First-principles data

According to DFT-HSE06, N4 Nb1 Ti1 Zr2 (110) (space group No. 99) (slab thickness = 11.1 Å) has a calculated energy band gap of 0.00 eV. According to r²SCAN+D3(BJ)-ATM, the neutral Al vacancy in Al2 Pd1 Sc4 Zn1 (space group No. 166) (32-atom host supercell) has a D(E) averaged from about 0.4 eV below to about 0.4 eV above EF of 0.639 states/eV per atom. At the MACE-MPA-0 (machine-learned potential) level, Ir replacing Rh in In1 Mg3 Rh3 (space group No. 166) (1-in-12 replacement) shows a substitution energy of 0.45 eV. At the DFT-PBEsol level, Ir3 Mo1 Ti4 (space group No. 139) (remark: without LO-TO splitting) shows a highest phonon wavenumber at q = 0 (without LO–TO splitting) of 346 cm-1. At the DFT-PBEsol level, a neutral Pd vacancy (10-fold site) in ScPdSn (space group P-62c) (36-atom cell, from the pure elements) (remark: doubtful) shows a formation energy of 2.30 eV. According to SOGGA, the neutral Te vacancy (5-fold site) in Te2 Y1 (space group No. 129) (Y-rich limit, 24-atom supercell) (remark: doubtful: it includes the strain energy of another functional's geometry) has a formation energy of 1.53 eV. At the rMS-RPBEl level, a neutral Si antisite on the Nb site (site 1 of 3) in C1 Nb10 Si6 (space group No. 162) (34-atom host supercell, chemical potentials taken from the elemental phases) (remark: doubtful: it includes the strain energy of another functional's geometry) shows a formation energy of 1.62 eV. According to BEEF-vdW, a (001) surface slab of Ag4 Cu1 (~11 Å thick ({103} of the parent tetragonal lattice)) has a D(E) averaged from about 0.2 eV below to about 0.2 eV above EF of 0.283 states/eV per atom. At the AM05 level, the neutral Ga vacancy (site 2 of 2) in Ga1 In1 N2 (space group No. 9) (32-atom host supercell) shows a calculated electronic gap between occupied and empty levels of 0.000 eV. At the MACE-MPA-0 (machine-learned potential) level, Pb replacing In (site 1 of 3) in As2 Ga3 In3 Sb4 (space group No. 156) (1-in-9 replacement) shows a substitution energy of 0.72 eV. According to DFT (LDA), Br substituting for B in Co20Al3B6 (space group Fm-3m) (1 in 6) (remark: doubtful: it includes the strain energy of another functional's geometry) has a substitution energy of 4.50 eV. At the DFT-r2SCAN level, Ga4 Nb1 O16 P2 V1 (space group No. 82) shows an energy of mixing ΔE_mix (reference states: Ga2VPO8 and Ga2NbPO8, both in space group P-4) of -0.116 meV atom⁻¹.